Compound	Space group	Case	Theory	Average volume per atom [A^3/atom]
GdGa3B4O12	R32	-	PBE+U	10
WMoS3Se	Cm	+3% biaxial strain in the (100) plane	PBE+D3(BJ)	19